First-principles data

Fe2ScSn [#139], (112) surface plane by r²SCAN -> workfunction 4.07 eV
CSSeTa2 [#150] by r2SCAN+rVV10 -> ΔE vs. competing phases 10 meV atom⁻¹, E_coh 7.03 eV/atom, DOS at the Fermi level 0.03 per eV per atom
AgAl6B60La11 [#123] by GGA-PBEsol -> crystal density 4.72 g/cc, ΔE vs. competing phases 14 meV atom⁻¹, DOS at the Fermi level 0.14 per eV per atom
Al5CuO8 [#216], (100) surface plane by r²SCAN (remark: may be polar) -> surface energy per unit area 1.19 J/m^2